{"formula": "aqueous cleavage of the Si-O bond of Si(OH)3-OGe(OH)3 (a cluster model of SiGe's oxide) by water (helped by H3PO4)", "case": "extra explicit waters: 3, etchant: 1 M, mechanism: associative", "xc": "ωB97M-V/C-PCM//B3LYP-D4", "remark": "this method missed its lab check; the change with temperature is unreliable", "log10 of the Eyring rate per bond in s⁻¹ (80 °C, 1 mol/L of etchant)": -1.7, "log10 of the Eyring rate per bond in s⁻¹ (160 °C, 1 mol/L of etchant)": -1.3}
{"formula": "the aqueous cleavage of the Ti-N bond of Ti(NH2)3-NHTi(NH2)3 (a cluster model of a nitrogen-rich nitride of Ti) by F⁻", "case": "3 further explicit waters, etchant at 1 mol/L, a path on which the metal first binds the new group", "xc": "PBE0-D3(BJ)/SMD//B3LYP-D4", "remark": "this method missed its lab check; the change with temperature is unreliable; rough, as its top isn't a saddle; the metal has fewer neighbors than in many solids, so may react far more easily than its film; the metal may hold too few waters; ωB97M-V's barriers on metals are below measured ones; forms with a further bridge, which can be much lower, were left out", "log10 of the Eyring rate per bond in s⁻¹ (80 °C, 1 mol/L of etchant)": 8.1}
{"formula": "NH3-assisted Si(NHSiH3)2F-NHSiH3 + H2O reaction (aqueous Si–N cleavage, silicon nitride cluster model)", "case": "extra explicit waters: 3, etchant: 1 M, mechanism: associative", "xc": "r²SCAN-D4/SMD//B3LYP-D4", "remark": "this method missed its lab check; the change with temperature is unreliable; a lower path may exist; ωB97M-V's Si-N barriers are far below those from measured etch rates", "log10 of the Eyring rate per bond in s⁻¹ (80 °C, 1 mol/L of etchant)": 4.7}
{"formula": "the aqueous cleavage of the Ge-O bond of Ge(OGeH3)(OH)2-OGeH3 (a cluster model of GeO2) by F⁻", "case": "3 further explicit waters, etchant at 1 mol/L, associative path", "xc": "ωB97M-V/C-PCM//B3LYP-D4", "remark": "this method missed its lab check; the change with temperature is unreliable", "log10 of the Eyring rate per bond in s⁻¹ (80 °C, 1 mol/L of etchant)": 2.0}
{"formula": "aqueous hydrolysis of the silicon–nitrogen bond by H2O in silicon nitride modeled as the SiF3-NH2 cluster", "case": "associative route in pure H₂O, 3 explicit waters in addition to the reactants", "xc": "ωB97M-V/C-PCM//B3LYP-D4", "remark": "this method missed its lab check; the change with temperature is unreliable; ωB97M-V's Si-N barriers are far below those from measured etch rates", "log10 of the Eyring rate per bond in s⁻¹ (80 °C, in pure water)": 7.5, "log10 of the Eyring rate per bond in s⁻¹ (160 °C, in pure water)": 6.8}
{"formula": "Si–N bond cleavage by HF together with H3O⁺ in the silicon nitride cluster model Si(NH2)2(OH)-NHSiH3 in aqueous solution", "case": "microsolvated by 3 additional H2O, c(preassociated etchant) = 1 mol/L, associative path", "xc": "DLPNO-CCSD(T)/CBS//B3LYP-D4 plus ωB97M-V/SMD solvation", "remark": "this method missed its lab check; the change with temperature is unreliable; probably overstates the barrier, as another protonated group would leave first; ωB97M-V's Si-N barriers are far below those from measured etch rates", "log10 of the Eyring rate per bond in s⁻¹ (80 °C, 1 mol/L of preassociated etchant)": 6.3}
{"formula": "aqueous cleavage of the Si-O bond of Si(OSiH3)2(CH3)-OSiH3 (a cluster model of a low-k organosilicate) by water (helped by H2PO4⁻)", "case": "extra explicit waters: 3, etchant: 1 M, mechanism: associative", "xc": "LC-ωPBE-D3(BJ)/SMD//B3LYP-D4", "remark": "this method missed its lab check; the change with temperature is unreliable", "log10 of the Eyring rate per bond in s⁻¹ (80 °C, 1 mol/L of etchant)": -0.8, "log10 of the Eyring rate per bond in s⁻¹ (160 °C, 1 mol/L of etchant)": -0.2}
{"formula": "aqueous Si(OH)2F-OSi(OH)3 + HF2⁻ reaction (Si–O cleavage, SiO2 cluster model)", "case": "extra explicit waters: 3, etchant: 1 M, mechanism: associative", "xc": "r²SCAN-D4/SMD//B3LYP-D4", "remark": "this method missed its lab check; the change with temperature is unreliable", "log10 of the Eyring rate per bond in s⁻¹ (80 °C, 1 mol/L of etchant)": 6.0}
{"formula": "Si–N bond cleavage in the silicon oxynitride cluster model Si(OSiH3)2(OH)-NHSiH3 by OH⁻ in aqueous solution", "case": "extra explicit waters: 3, etchant: 1 M, mechanism: associative", "xc": "ωB97M-V/C-PCM//B3LYP-D4", "remark": "this method missed its lab check; the change with temperature is unreliable; ωB97M-V's Si-N barriers are far below those from measured etch rates", "log10 of the Eyring rate per bond in s⁻¹ (80 °C, 1 mol/L of etchant)": 5.8}
{"formula": "aqueous cleavage of the Si-O bond of Si(OH)2-O in the ring Si(OH)2O(SiH2O) (a cluster model of strained SiO2) by acid hydrolysis with H3O⁺", "case": "extra explicit waters: 3, etchant: 1 M, mechanism: associative", "xc": "DLPNO-CCSD(T)/CBS//B3LYP-D4 plus ωB97M-V/SMD solvation", "remark": "this method missed its lab check; the change with temperature is unreliable; probably too high, as the hydronium must stay beside the bond", "log10 of the Eyring rate per bond in s⁻¹ (80 °C, 1 mol/L of etchant)": 3.1, "log10 of the Eyring rate per bond in s⁻¹ (160 °C, 1 mol/L of etchant)": 2.9}
{"formula": "Si–N bond cleavage by F⁻ in the silicon nitride cluster model Si(NHSiH3)2(OH)-NHSiH3 in aqueous solution", "case": "extra explicit waters: 3, etchant: 1 M, mechanism: associative", "xc": "LC-ωPBE-D3(BJ)/SMD//B3LYP-D4", "remark": "this method missed its lab check; the change with temperature is unreliable; ωB97M-V's Si-N barriers are far below those from measured etch rates", "log10 of the Eyring rate per bond in s⁻¹ (80 °C, 1 mol/L of etchant)": 0.0}
{"formula": "Si–H bond cleavage in the silicon cluster model SiH(SiH3)2-H by NH2O⁻ in aqueous solution", "case": "extra explicit waters: 3, etchant: 1 M, mechanism: associative", "xc": "ωB97M-V/C-PCM//B3LYP-D4", "remark": "this method missed its lab check; the change with temperature is unreliable", "log10 of the Eyring rate per bond in s⁻¹ (80 °C, 1 mol/L of etchant)": 1.4}
{"formula": "silicon nitride wet-etch step in which aqueous H3O⁺ breaks the Si-N bond of the model cluster Si(OH)3-NH2 by acid hydrolysis", "case": "no further explicit waters, etchant at 1 mol/L, associative path", "xc": "LC-ωPBE-D3(BJ)/SMD//B3LYP-D4", "remark": "this method missed its lab check; the change with temperature is unreliable; with so few waters the separated reactants lie too high, so the etchant seems too reactive; ωB97M-V's Si-N barriers are far below those from measured etch rates", "log10 of the Eyring rate per bond in s⁻¹ (80 °C, 1 mol/L of etchant)": 1.5, "log10 of the Eyring rate per bond in s⁻¹ (160 °C, 1 mol/L of etchant)": 3.6}
{"formula": "aqueous-phase scission by H3PO4 of the phosphorus–oxygen bond in PO(OH)2-OSi(OH)3 (a cluster representing phosphorus-doped silica glass)", "case": "3 extra explicit H2O, [etchant] = 1 M, direct route, no adduct", "xc": "PBE0-D3(BJ)/SMD//B3LYP-D4", "remark": "this method missed its lab check; the change with temperature is unreliable", "log10 of the Eyring rate per bond in s⁻¹ (80 °C, 1 mol/L of etchant)": -9.8, "log10 of the Eyring rate per bond in s⁻¹ (160 °C, 1 mol/L of etchant)": -6.2}
{"formula": "aqueous reaction of water with the SiGe model cluster GeH(SiH3)(OH)-SiH3 that breaks the Ge–Si bond", "case": "3 additional explicit water molecules, pure water, direct pathway without an adduct", "xc": "PBE0-D3(BJ)/SMD//B3LYP-D4", "remark": "this method missed its lab check; the change with temperature is unreliable; ωB97M-V's barriers for Ge and SiGe are far above those from measured etch rates", "log10 of the Eyring rate per bond in s⁻¹ (80 °C, in pure water)": -12.2, "log10 of the Eyring rate per bond in s⁻¹ (160 °C, in pure water)": -9.1}
{"formula": "the aqueous cleavage of the Si-O bond of Si(OSiH3)2(CH3)-OSiH3 (a cluster model of a low-k organosilicate) by H3PO4", "case": "3 further explicit waters, etchant at 1 mol/L, associative path", "xc": "LC-ωPBE-D3(BJ)/SMD//B3LYP-D4", "remark": "this method missed its lab check; the change with temperature is unreliable", "log10 of the Eyring rate per bond in s⁻¹ (80 °C, 1 mol/L of etchant)": -1.8, "log10 of the Eyring rate per bond in s⁻¹ (160 °C, 1 mol/L of etchant)": -1.2}
{"formula": "ring-opening reaction between aqueous OH⁻ and the strained-SiO2 model compound Si(OH)2O(SiH2O) via Si–O scission at Si(OH)2-O", "case": "extra explicit waters: 3, etchant: 1 M, mechanism: associative", "xc": "LC-ωPBE-D3(BJ)/SMD//B3LYP-D4", "remark": "this method missed its lab check; the change with temperature is unreliable", "log10 of the Eyring rate per bond in s⁻¹ (80 °C, 1 mol/L of etchant)": 6.7}
{"formula": "the aqueous cleavage of the Si-O bond of SiF3-OSiH3 (a cluster model of SiO2) by HF2⁻", "case": "3 further explicit waters, etchant at 1 mol/L, associative path", "xc": "ωB97M-V/C-PCM//B3LYP-D4", "remark": "this method missed its lab check; the change with temperature is unreliable; rough, as its top isn't a saddle", "log10 of the Eyring rate per bond in s⁻¹ (80 °C, 1 mol/L of etchant)": 7.4}
{"formula": "aqueous Ge-O scission with HCl as the etching species (GeH2(SiH3)-OH cluster for SiGe)", "case": "microsolvated by 3 additional H2O, c(preassociated etchant) = 1 mol/L, associative path", "xc": "ωB97M-V/C-PCM//B3LYP-D4", "remark": "this method missed its lab check; the change with temperature is unreliable", "log10 of the Eyring rate per bond in s⁻¹ (80 °C, 1 mol/L of preassociated etchant)": 8.2}
{"formula": "the aqueous cleavage of the Si-H bond of Si(BH3⁻)(SiH3)(OH)-H (a cluster model of silicon with boron) by HF2⁻", "case": "3 further explicit waters, etchant at 1 mol/L, direct path with no adduct", "xc": "DLPNO-CCSD(T)/CBS//B3LYP-D4 plus ωB97M-V/SMD solvation", "remark": "this method missed its lab check; the change with temperature is unreliable; continuum solvation is poor at so high a charge", "log10 of the Eyring rate per bond in s⁻¹ (80 °C, 1 mol/L of etchant)": -4.4}
{"formula": "aqueous GeH(GeH3)(SiH3)-SiH3 + OH⁻ reaction (Ge–Si cleavage, SiGe cluster model)", "case": "3 extra explicit H2O, [etchant] = 1 M, direct route, no adduct", "xc": "ωB97M-V/C-PCM//B3LYP-D4", "remark": "this method missed its lab check; the change with temperature is unreliable; ωB97M-V's barriers for Ge and SiGe are far above those from measured etch rates", "log10 of the Eyring rate per bond in s⁻¹ (80 °C, 1 mol/L of etchant)": -6.8}
{"formula": "reaction of the SiO2 model cluster SiF3-OSiH3 with two molecules of HF in water that breaks the Si–O bond", "case": "microsolvated by 3 additional H2O, c(preassociated etchant) = 1 mol/L, associative path", "xc": "ωB97M-V/C-PCM//B3LYP-D4", "remark": "this method missed its lab check; the change with temperature is unreliable", "log10 of the Eyring rate per bond in s⁻¹ (80 °C, 1 mol/L of preassociated etchant)": 3.6}
{"formula": "Si–O bond cleavage in SiH2(OSiH3)–OSiH3 (HSQ cluster model) by H3PO4 in aqueous solution", "case": "extra explicit waters: 3, etchant: 1 M, mechanism: associative", "xc": "ωB97M-V/C-PCM//B3LYP-D4", "remark": "this method missed its lab check; the change with temperature is unreliable", "log10 of the Eyring rate per bond in s⁻¹ (80 °C, 1 mol/L of etchant)": -0.4, "log10 of the Eyring rate per bond in s⁻¹ (160 °C, 1 mol/L of etchant)": 0.1}
{"formula": "Si–Si bond scission by HF2⁻ in water for the silicon model cluster Si(OH)3–SiH3", "case": "extra explicit waters: 4, etchant: 1 M, mechanism: associative", "xc": "PBE0-D3(BJ)/SMD//B3LYP-D4", "remark": "this method missed its lab check; the change with temperature is unreliable", "log10 of the Eyring rate per bond in s⁻¹ (80 °C, 1 mol/L of etchant)": 3.9}